With r²SCAN+rVV10, we obtain for Cl6Na2Ti [R-3] an energy separation between the two highest valence bands of 0.12 eV. With DFT (r2SCAN), we obtain for GaO3PSe [P1] an energy separation between the two highest valence bands of 1.06 eV. With DFT (r2SCAN), we obtain for N3YZn3 [P6_3/mmc] an energy separation between the two highest valence bands of 0.00 eV. With r²SCAN+rVV10, we obtain for C14H7Cl2FN2O3 [P-1] an energy separation between the two highest valence bands of 0.01 eV. With r²SCAN+rVV10, we obtain for AsBiK2Rb4 [P-6m2] an energy separation between the two highest valence bands of 0.00 eV. Calculations on H4La2Se [R-3m] with DFT (r2SCAN) yield an energy separation between the two highest valence bands of 0.79 eV. With DFT (r2SCAN), we obtain for Hf2ON2 [P1] an energy separation between the two highest valence bands of 0.05 eV. With DFT (r2SCAN), we obtain for B2Ga2O7Rb2 [P2_1/c] an energy separation between the two highest valence bands of 0.00 eV. With r²SCAN+rVV10, we obtain for PbSn3S4 [Pm] an energy separation between the two highest valence bands of 0.66 eV. With r²SCAN+rVV10, we obtain for BaSc2Te4 [Cmcm] an energy separation between the two highest valence bands of 0.00 eV. With r²SCAN+rVV10, we obtain for C8H16CuIN4S2 [C2/c] an energy separation between the two highest valence bands of 0.00 eV. Calculations on B6Ca2O11 [P2_1/c] with DFT (r2SCAN) yield an energy separation between the two highest valence bands of 0.00 eV.